Computed values

## VSnPbCl6 [P-31c, #163]
r2SCAN+U+rVV10 results
volume per atom: 27.2 Å³/atom

## ZnAuNi [P21/m, #11]
DFT-r2SCAN results
volume per atom: 13.8 Å³/atom

## Nd2MoC2 [P42/mnm]
DFT-r2SCAN results
volume per atom: 17.6 Å³/atom

## C21H13CdNO4 [P-1, #2]
r2SCAN+rVV10 results
volume per atom: 10.2 Å³/atom